| compound | symmetry | system | method | remark | ΔE_sub [eV] |
|---|---|---|---|---|---|
| TiMo2VS8 | P3m1 | Ta substituting for Mo (site 1 of 2), 1 in 6 | r2SCAN+D3(BJ) | - | -0.65 |
| Cu4GaLa | F-43m | point defect Zn_Cu, 1 in 16 | PBEsol | - | 0.19 |
| Sc3ZrPd12 | P4/mmm | Ti substituting for Sc (site 2 of 2), 1 in 6 | PET-OMAD-S (machine-learned potential) | - | 0.71 |
| tantalum diboride | P-3m1 | point defect Zn_Ta, 1 in 18 | r2SCAN+rVV10 | - | 2.71 |
| Al2PAs | R3 | Zn substituting for Al (site 3 of 4), 1 in 16 | LDA | doubtful: it includes the strain energy of another functional's geometry | 0.97 |
| SrSnF6 | R-3 | Al substituting for Sn, 1 in 4 | MACE-MPA-0 (machine-learned potential) | - | -1.92 |
| B2 AlPd | Pm-3m | point defect Mo_Pd, 1 in 16 | r2SCAN | doubtful | 1.57 |
| Ca2MgAg4Al3 | P-4m2 | Mn substituting for Mg, 1 in 4 | AM05 | doubtful: it includes the strain energy of another functional's geometry | 1.38 |
| MgPb2Se3 | P-3m1 | point defect Te_Se (next to 6 Pb), 1 in 12 | PBEsol | - | 0.58 |
| Zn3Ta2O8 | C2/c | H substituting for O (site 3 of 4), 1 in 16 | r2SCAN+rVV10 | - | 5.71 |
| AlCoIrTi | P4mm | point defect Cu_Ir, 1 in 8 | r2SCAN | - | 1.33 |
| In2N6Sc3Y | Pm | point defect Pb_In (site 2 of 2), 1 in 4 | PET-MAD-S 1.6 (machine-learned potential) | - | 2.15 |
| CoCuF6 | C2/m | point defect Ag_Cu, 1 in 4 | vdW-DF-cx | doubtful: it includes the strain energy of another functional's geometry | 1.71 |
| CoHf6Se2 | P31m | point defect Te_Se, 1 in 6 | r2SCAN+rVV10 | - | 0.88 |
| F6PbRb2Sn | R3 | point defect Cl_F (next to 1 Sn), 1 in 24 | SevenNet-l3i5+D3(BJ) (machine-learned potential) | - | 1.74 |
| 6H-Ba4O9Ta2 | P6_3/m | point defect In_Ta, 1 in 4 | r2SCAN | - | 9.97 |
| AuCrPd2 | P4/mmm | point defect Pt_Au, 1 in 8 | PET-OMat-S (machine-learned potential) | - | -0.21 |
| ordered In0.75Ga0.25Se | P-6m2 | point defect S_Se (site 1 of 4), 1 in 24 | PET-OMat-S (machine-learned potential) | doubtful: it includes the strain energy of another functional's geometry | 0.06 |
| Ag2Au2Mg3 | C2/m | point defect In_Mg (next to 2 Ag, 6 Au and 6 Mg), 1 in 12 | PET-OMat-S (machine-learned potential) | - | 0.65 |
| As2CaCu4 | R-3m | point defect Zn_Cu (next to 4 As and 6 Cu), 1 in 16 | r2SCAN+SOC | doubtful: it includes the strain energy of another functional's geometry | 0.15 |
| ScPdAg | I4mm | Pt substituting for Pd, 1 in 9 | HSE06 | - | -0.47 |
| CHf2N2Zr | C2/m | point defect H_N, 1 in 10 | SevenNet-l3i5 (machine-learned potential) | - | 2.75 |
| Al2Ti | I4/mmm | point defect Pb_Al, 1 in 18 | WC | doubtful: it includes the strain energy of another functional's geometry | 1.56 |
| ordered WSe0.5Te1.5 | - | point defect Sb_Te (site 1 of 3) in a sheet, 1 in 18 | PBEsol | doubtful | 1.37 |